Computed values

| Crystal | Space group | System | Functional | Remark | Change in total cell magnetization due to one vacancy [μ_B] |
|---|---|---|---|---|---|
| monoclinic Na$_2$NiSnO$_4$ | P2/c, #13 | neutral Sn vacancy ($\mathrm{V_{Sn}}$) | r2SCAN+U | - | 0.00 |
| monoclinic CsAlGeO$_4$ | P2$_1$, #4 | neutral O vacancy ($\mathrm{V_{O}}$) | r²SCAN | - | 0.00 |
| triclinic CeHf$_6$O$_9$N$_3$ | P1, #1 | neutral N vacancy ($\mathrm{V_{N}}$) | r²SCAN | - | 1 |
| hexagonal Ba$_{13}$Ta$_{16}$O$_{48}$ | P$\bar{6}$m2, #187 | neutral O vacancy ($\mathrm{V_{O}}$) | r²SCAN | - | 0.49 |
| hexagonal TiMoN$_2$ | P6$_3$/mmc, #194 | neutral N vacancy ($\mathrm{V_{N}}$) | r²SCAN | - | 0.00 |
| trigonal Ba$_3$LaH$_9$ | P3m1, #156 | neutral La vacancy ($\mathrm{V_{La}}$) | r²SCAN | - | 1 |
| trigonal ZrAl$_4$C$_4$ | P$\bar{3}$m1, #164 | neutral Al vacancy ($\mathrm{V_{Al}}$) | r²SCAN | - | 0.00 |
| hexagonal Sr$_2$MgGeTe | P6$_3$/mmc, #194 | neutral Te vacancy ($\mathrm{V_{Te}}$) | r2SCAN+rVV10 | - | 0.00 |
| rhombohedral Rb$_3$La$_2$AuS$_4$ | R$\bar{3}$m, #166 | neutral S vacancy ($\mathrm{V_{S}}$) | r²SCAN | - | 0.00 |
| rhombohedral RbBiS$_2$ | R$\bar{3}$m, #166 | neutral S vacancy ($\mathrm{V_{S}}$) | r2SCAN+rVV10 | - | 0.00 |
| Pr2MgNiO6 | P21/c | neutral O vacancy | r²SCAN | 4f moments left out | 0.00 |
| trigonal MgBe$_2$N$_2$ | P$\bar{3}$m1, #164 | neutral N vacancy ($\mathrm{V_{N}}$) | r²SCAN | - | 1 |
| CuInSnS4 | Imma | neutral Cu vacancy | r²SCAN | - | 0.00 |
| rhombohedral lanthanum tungsten nitride | - | neutral N vacancy ($\mathrm{V_{N}}$) | r²SCAN | - | 0.00 |
| LiSr4SiS4 | Pban | neutral S vacancy | r²SCAN | - | 0.00 |
| trigonal LaIr$_2$O$_6$ | P$\bar{3}$1m, #162 | neutral O vacancy ($\mathrm{V_{O}}$) | r²SCAN | - | 0.00 |
| CrZr31O15N33 | P1 | neutral N vacancy | r²SCAN | - | 1 |
| cubic yttrium iridate | Fd$\bar{3}$m, #227 | neutral O vacancy ($\mathrm{V_{O}}$) | r²SCAN | - | 0.11 |
| tetragonal Tm$_2$SbTe$_3$ | P$\bar{4}$m2, #115 | neutral Te vacancy ($\mathrm{V_{Te}}$) | r2SCAN+rVV10 | 4f moments left out | 0.00 |
| Hf7O8N4 | P-1 | neutral Hf vacancy | r²SCAN | - | 0.00 |
| CrZr6Cl12 | R-3 | neutral Cl vacancy | r2SCAN+rVV10 | - | 1 |
| tetragonal Ca$_3$VO$_4$ | I4/mmm, #139 | neutral vanadium vacancy ($\mathrm{Vac_{V}}$) | r2SCAN+U | - | 1 |
| tetragonal lithium orthovanadate | I$\bar{4}$2m, #121 | neutral O vacancy ($\mathrm{Vac_{O}}$) | r2SCAN+rVV10 | - | 0.00 |
| triclinic K$_7$LiPb$_8$O$_{12}$ | P1, #1 | neutral Pb vacancy ($\mathrm{V_{Pb}}$) | r²SCAN | - | 0.00 |